Computed values

Compound; Method; Remark; Highest Γ-point phonon frequency [cm⁻¹]
niggliite (SnPt); HISS; without LO-TO splitting; 198